Computed values

N2 Nb1 Zr1 (#156), [11-20]–[1-100] shear strain: +6.75% by DFT (LDA) -> near-Fermi-level density of states (DOS, window half-width ≈ 0.4 eV) 0.410 states/eV per atom
Al1 Ge1 Hf3 Zr3 (#148) by LAK -> near-Fermi-level density of states (DOS, window half-width ≈ 0.4 eV) 1.026 states/eV per atom